Computed values

Within r2SCAN, CuIn5S4Se4 [Cmm2] (-4.5% uniaxial strain along [010], other dimensions held) is found to have a mean distance to the nearest neighbour of 2.451 Å, a shortest distance from In to its first shell of neighbours of 2.443 Å and a longest distance from In to its first shell of neighbours of 2.632 Å.
Within PBEsol, AsGa4P2Sb [I-4, no. 82] ((110) plane strained biaxially by +1.6%, remaining dimensions unchanged) is found to have a mean distance to the nearest neighbour of 2.429 Å, a shortest distance from As to its first shell of neighbours of 2.490 Å and a longest distance from As to its first shell of neighbours of 2.506 Å.
A two-dimensional (2D) nanosheet of Bi3GaSe3Te3 was studied in PBE, where its mean distance to the nearest neighbour equals 2.831 Å, its height between the outermost atoms equals 7.347 Å, its lattice constant a equals 4.168 Å, its lattice constant b equals 7.411 Å and its mean distance from the Ga site to its 6 nearest neighbours equals 3.008 Å.
Within r2SCAN, Rb2AgInCl6 double perovskite [Fm-3m] (-1.5% biaxial strain in the (001) plane, other dimensions held) is found to have a mean distance to the nearest neighbour of 2.743 Å, a shortest distance from Rb to its first shell of neighbours of 3.625 Å and a longest distance from Rb to its first shell of neighbours of 3.652 Å.
Within PBE, a two-dimensional (2D) nanosheet of CdO (biaxially strained in plane by +1.2%) is found to have a mean distance to the nearest neighbour of 2.266 Å, a height between the outermost atoms of 0.006 Å, a shortest distance from Cd to its first shell of neighbours of 2.266 Å and a longest distance from Cd to its first shell of neighbours of 2.266 Å.
A two-dimensional (2D) nanosheet of MoSSe3Te2W2 (biaxially strained in plane by +0.75%) was studied in PBE, where its mean distance to the nearest neighbour equals 2.549 Å, its height between the outermost atoms equals 3.873 Å, its shortest distance from Se to its first shell of neighbours equals 2.543 Å and its longest distance from Se to its first shell of neighbours equals 2.565 Å.
Within PBE, Li7O6Ta [R3, no. 146] ((0001) plane strained biaxially by +1.5%, remaining dimensions unchanged) is found to have a mean distance to the nearest neighbour of 1.960 Å, a shortest distance from Ta to its first shell of neighbours of 2.002 Å and a longest distance from Ta to its first shell of neighbours of 2.058 Å.
Hf2MoTi2N5 [Imm2] (on the lattice of Hf2ZrTi2N5) was studied in PBE, where its mean distance to the nearest neighbour equals 2.202 Å and its mean distance from the Mo site to its 6 nearest neighbours equals 2.241 Å.
Within PBEsol, GeSi5 [P3m1, no. 156] ((0001) plane strained biaxially by +2.25%, remaining dimensions unchanged) is found to have a mean distance to the nearest neighbour of 2.383 Å, a shortest distance from Ge to its first shell of neighbours of 2.420 Å and a longest distance from Ge to its first shell of neighbours of 2.421 Å.
Cs2CuNbSe4 [Fddd, no. 70] (+4.5% strain along [001], no Poisson relaxation) was studied in PBEsol, where its mean distance to the nearest neighbour equals 2.727 Å, its shortest distance from Se to its first shell of neighbours equals 2.412 Å and its longest distance from Se to its first shell of neighbours equals 2.427 Å.
Cr2PtSe2Te4 [P3m1] (+3% biaxial strain in the (0001) plane, other dimensions held) was studied in rev-vdW-DF2, where its mean distance to the nearest neighbour equals 2.654 Å, its shortest distance from Te to its first shell of neighbours equals 2.695 Å and its longest distance from Te to its first shell of neighbours equals 2.758 Å.
Within PBE+D3(BJ), SSe3TaW [P3m1, no. 156] ((0001) plane strained biaxially by +1.5%, remaining dimensions unchanged) is found to have a mean distance to the nearest neighbour of 2.535 Å, a shortest distance from W to its first shell of neighbours of 2.447 Å and a longest distance from W to its first shell of neighbours of 2.563 Å.
A two-dimensional (2D) nanosheet of O8Sn3V2 (biaxially strained in plane by +3.6%) was studied in PBE, where its mean distance to the nearest neighbour equals 1.822 Å, its height between the outermost atoms equals 4.876 Å, its shortest distance from O to its first shell of neighbours equals 1.713 Å and its longest distance from O to its first shell of neighbours equals 1.774 Å.
Within r2SCAN, Nb4Ru5Ti [P4/mmm, no. 123] (+5.4% shear deformation between [001] and [100]) is found to have a mean distance to the nearest neighbour of 2.657 Å, a shortest distance from Ti to its first shell of neighbours of 2.613 Å and a longest distance from Ti to its first shell of neighbours of 2.675 Å.
2H delafossite AlCuO2 (-4.5% strain along [0001], no Poisson relaxation) was studied in PBEsol, where its mean distance to the nearest neighbour equals 1.808 Å, its shortest distance from Cu to its first shell of neighbours equals 1.783 Å and its longest distance from Cu to its first shell of neighbours equals 1.783 Å.
Within PBEsol, Ga3In3K2 [R3m, no. 160] (remark: doubtful) is found to have a mean distance to the nearest neighbour of 3.012 Å.
AgBiSr [P6_3/mmc, no. 194] (+2.25% shear deformation between [11-20] and [0001]) was studied in PBE, where its mean distance to the nearest neighbour equals 3.092 Å, its shortest distance from Ag to its first shell of neighbours equals 2.856 Å and its longest distance from Ag to its first shell of neighbours equals 2.856 Å.
A sheet of SnZnTe2 was studied in PBEsol, where its mean distance to the nearest neighbour equals 2.675 Å, its height between the outermost atoms equals 3.162 Å, its lattice constant a equals 4.317 Å, its lattice constant b equals 4.604 Å and its mean distance from the Zn site to its 3 nearest neighbours equals 2.586 Å.
Within PBEsol, hexagonal InGaO3 [P63/mmc] (+2% biaxial strain in the (0001) plane, other dimensions held) is found to have a mean distance to the nearest neighbour of 2.017 Å, a shortest distance from In to its first shell of neighbours of 2.221 Å and a longest distance from In to its first shell of neighbours of 2.221 Å.
Within PBE+D3(BJ), 1T-PtS2 (same cell size and shape as PtSe2) is found to have a mean distance to the nearest neighbour of 2.450 Å and a mean distance from the S site to its 3 nearest neighbours of 2.450 Å.
AuCu2 [P-3m1, no. 164] (-3% strain along [0001], no Poisson relaxation) was studied in LDA, where its mean distance to the nearest neighbour equals 2.473 Å, its shortest distance from Cu to its first shell of neighbours equals 2.398 Å and its longest distance from Cu to its first shell of neighbours equals 2.720 Å.
Within PBEsol, GeNiPtSi [P2_1, no. 4] ((100) plane strained biaxially by +3%, remaining dimensions unchanged) is found to have a mean distance to the nearest neighbour of 2.435 Å, a shortest distance from Ge to its first shell of neighbours of 2.475 Å and a longest distance from Ge to its first shell of neighbours of 2.993 Å.
Mg2Pt [P6_222, no. 180] (same cell size and shape as Mg2Ni) was studied in PBEsol, where its mean distance to the nearest neighbour equals 2.624 Å and its mean distance from the Pt site to its 10 nearest neighbours equals 2.635 Å.
BePb2SrTi [P4/nmm, no. 129] (same cell size and shape as CaBeTiPb2) was studied in PBE, where its mean distance to the nearest neighbour equals 2.807 Å and its mean distance from the Sr site to its 16 nearest neighbours equals 3.556 Å.